DFT results

According to RPBE//r2SCAN+rVV10, the reaction Al(CF3COO)2* + F* + CF3COOH(g) → Al(CF3COO)3* + HF(g) at the added Al atom (originally bonded to 5 F) on α-AlF3(01-12) + 1 AlF3 (simulation cell with a 1.92 nm² cross-section parallel to the surface) (remark: not checked against measurements; a state may be metastable) has an energy change on ligand uptake of 0.86 eV.
At the HSE06-D3(BJ)//r2SCAN+rVV10 level, the reaction ZrBr* + F* + HBr(g) → ZrBr2* + HF(g) at a top Zr atom (originally bonded to 6 F) on ZrF4 (amorphous) (simulation cell with a 1.39 nm² cross-section parallel to the surface) (remark: not checked against measurements; one site of one small amorphous model) shows an energy change on ligand uptake of 0.44 eV.
According to RPBE//r2SCAN+rVV10, the reaction Zr(HCOO)3* + F* + HCOOH(g) → Zr(HCOO)4* + HF(g) at the added Zr atom (originally bonded to 6 F) on β-ZrF4(100) plus one ZrF4 formula unit (simulation cell with a 1.54 nm² cross-section parallel to the surface) (remark: not checked against measurements) has an energy change on ligand uptake of 0.64 eV.